First-principles data

NbF5 in P4/n, at 6 GPa by HSE06+BSE => binding energy of the first direct exciton 2.935 eV, lowest bright exciton energy 5.234 eV, n_BSE(589 nm) 1.723
CaLa₂RhO₆ in R3̄ by r2SCAN (remark: without LO-TO splitting) => maximum zone-center phonon frequency (no LO-TO splitting) 665 cm⁻¹
Hf₂MnPt₉ in I4/mmm by PBEsol (remark: not the ground state) => V/N 15.4 Å³/atom
NiZnC₄N₄ in P4₂/mcm by mBEEF => me* 1.85 m₀
Y₂Ni₄AlGe₃ in P4̄m2 by SevenNet-0 (machine-learned potential) => bulk modulus B 115 GPa
Pb4SSe2Te in Cmme by PET-MAD-S 1.6 (machine-learned potential) => V/N 30.3 Å³/atom
C₄H₇BrINTe₂ in Cc, +2% uniaxial strain along [001] by PET-OMat-S (machine-learned potential) => strain energy 0.224 meV atom⁻¹, uniaxial stress (+ tensile, − compressive) 0.152 GPa
Hf6N6TeS2 in P-31m by HSEsol => theoretical lowest direct bandgap 1.291 eV
AuRh₇ in Fm3̄m by r2SCAN => formation energy 0.12 eV per atom
CClN in I4mm, at 1.5 GPa by MS0 => me* 1.13 m₀
TlHgNO₃Cl₂ in P6₃/mmc by WC => theoretical lowest direct bandgap 3.050 eV
VZr₂NbO₈ in Cmm2 by PET-OMat-S (machine-learned potential) => V/N 12.4 Å³/atom